Task: estimate the PBEsol ΔSCF on r2SCAN+rVV10 geometries result for a Cl atom (in Cl3Ge; bonded to Ge) of reacted GeCl4 (split into Cl3Ge (on O and Zr) and Cl (on Zr)) on bare, unpassivated (-111) surface of the monoclinic polymorph of ZrO<sub>2</sub> (coverage 0.75 per nm²) (remark: its lab check passed, but had no case like this; other products may be lower).
Answer: core-level Cl 2p3/2 binding energy (from the vacuum level of the adsorbate-free surface, calibrated to one measured line) 205.44 eV

Q: What does rev-vdW-DF2 give for Ag-substituted hexagonal MoSi<sub>2</sub>(10-11) (one Mo site, 4.6 Å below the Si-terminated surface) (remark: this method missed its lab check on pure metals)?
A: The substitution energy (Ag taken from solid Ag, Mo returned to solid Mo) is 3.34 eV.

Q: What does LAK on r2SCAN geometries give for an O atom (bonded to 1 In, 1 Ga and 1 Zn; 3.74 Å from the defect) at interstitial H (charge +1; as a hydroxyl; nearest metals Zn at 2.3 Å, Zn at 2.4 Å, Ga at 2.4 Å, Ga at 2.5 Å and In at 3.0 Å) in In-Ga-Zn oxide (amorphous, 2:3:1 metal atomic ratio) (remark: such values missed their lab check; a learned potential made the glass)?
A: The quadrupole coupling C_Q of ¹⁷O is 4.94 MHz.

Task: estimate the RPBE-D3//r2SCAN+rVV10 result for HfI<sub>4</sub> on clean monoclinic HfO<sub>2</sub>(-111) (coverage 0.76 per nm², intact) (remark: not checked against measurements).
Answer: adsorption energy (negative if bound) -3.07 eV

Task: estimate the vdW-DF2 result for (dimethylamino)silane (DMAS) adsorbed on the bare ZrN(100) surface (coverage 0.73 per nm², intact).
Answer: shortest bond from adsorbate Si to surface N 1.78 Å

Task: estimate the ωB97M-V/SMD//B3LYP-D4 result for attack by two HF(aq) on the SiN_x model cluster Si(OH)<sub>2</sub>F-NHSiH<sub>3</sub> with rupture of the Si–N bond (3 further explicit waters, etchant at 1 mol/L, its parts already together, associative path) (remark: this method missed its lab check).
Answer: electronic energy of the reactant complex relative to the separated reactants -36.1 kJ/mol, electronic energy of the first transition state relative to the separated reactants (Si-F forms) -31.6 kJ/mol, electronic energy of the intermediate relative to the separated reactants (adduct) -92.1 kJ/mol, electronic energy of the second transition state relative to the separated reactants (Si-N breaks) -72.2 kJ/mol and electronic energy of the product complex relative to the separated reactants -136.2 kJ/mol

Q: What does r²SCAN give for boron in place of an titanium atom in amorphous Ru<sub>50</sub>Ti<sub>50</sub> (mean over sites) (remark: this method missed its lab check; a learned potential made the glass; only 1 site gave a value; sites were chosen for an easy hop of the host's atom)?
A: The activation energy of the vacancy hop relative to Ti's own (barrier difference less binding) is -1.34 eV.

Task: estimate the r2SCAN with a full core hole result for an O atom (neighbours Ga at 1.82 Å (which has 4 O), Ga at 1.86 Å (5 O), In at 2.09 Å (5 O)) in amorphous In-Ga mixed oxide with a molar In-to-Ga ratio of 1:1 (defect-free, quenched sample 6, 1 eV broadening, energy scale calibrated to ZnO's measured peak) (remark: not checked against measurements; a learned potential made the glass).
Answer: peak cross-section of the O K-edge absorption (1st of 2 peaks) 1.44 Mb and peak cross-section of the O K-edge absorption (2nd of 2 peaks) 0.31 Mb

Task: estimate the r²SCAN result for an In atom (bonded to 6 O and 1 H; to 6 O without the defect; 1.92 Å from the defect) at interstitial H (charge -1; as H on metal; nearest metals Zn at 1.8 Å, In at 1.9 Å, In at 2.9 Å, In at 3.3 Å and In at 3.4 Å) in In-Ga-Zn oxide (amorphous, 10:1:1 metal atomic ratio) (remark: not checked against measurements; a learned potential made the glass; the structure isn't a minimum in HSE06; usually not the lowest form at this charge; without the cell's charged background, about 0.2 eV higher per unit of positive charge; with the core hole its sign may differ).
Answer: initial-state In 1s binding-energy shift (relative to its element's mean in the defect-free film) 0.18 eV and initial-state In 1s binding-energy shift (relative to the same atom without the defect) -0.11 eV

Task: estimate the r2SCAN-D4//ωB97X-D3(BJ) result for the gas-phase protolysis TaH3Cp2 + CH3C(O)OH → TaH3(CH3C(O)O)Cp + CpH (remark: the same calculation in ωB97M-V missed its lab check on activation energies; part of the path wasn't followed, so the barrier may be higher).
Answer: activation enthalpy at 298 K (from separated reactants, singlet path) 119.7 kJ/mol

Task: estimate the B3LYP-D4/C-PCM result for the cleavage of the Si–N bond in the silicon nitride model cluster Si(NH<sub>2</sub>)(OH)<sub>2</sub>-N(SiH<sub>3</sub>)<sub>2</sub> by aqueous OH⁻ in the presence of N(CH<sub>3</sub>)<sub>4</sub>⁺ (3 further explicit waters, etchant at 1 mol/L, its parts already together, associative path) (remark: this method missed its lab check; ωB97M-V's Si-N barriers are far below those from measured etch rates).
Answer: Gibbs energy rise at 25 °C (between the two points that set ωB97M-V's barrier) 70.3 kJ/mol

Task: estimate the r²SCAN result for an O atom (bonded to 3 In and 1 Ga; 2.56 Å from the defect) at an O vacancy (charge +2; the missing O was bonded to 3 In and 1 Ga; nearest metals In at 2.2 Å, In at 2.3 Å, Ga at 2.4 Å, In at 2.5 Å and In at 3.3 Å) in In-Ga-Zn oxide (amorphous, 2:1:1 metal atomic ratio) (remark: not checked against measurements; a learned potential made the glass; without the cell's charged background, about 0.2 eV higher per unit of positive charge; with the core hole its sign may differ).
Answer: initial-state O 1s binding-energy shift (relative to its element's mean in the defect-free film) 0.54 eV and initial-state O 1s binding-energy shift (relative to the same atom without the defect) 0.34 eV